DFT results

r2SCAN, with a whole hole run on Be6CH4Cl12 (space group I-43m, cubic), element: Be, hole: whole finished: first-inflection energy of the beryllium K absorption edge with a full 1s core hole = 117.7 eV, Be K-edge first-peak energy with a full core hole = 118.0 eV, absorption cross-section at the first Be K-edge peak with a full core hole = 28.18 Mb, Be K-edge XANES main peak position with a full core hole = 118.0 eV